DFT results

Compound	Space group	Method	Lattice constant a [Å]	Lattice constant b [Å]	Lattice constant c [Å]
monoclinic InGaNAs	Cm	r²SCAN	13.83	3.731	6.548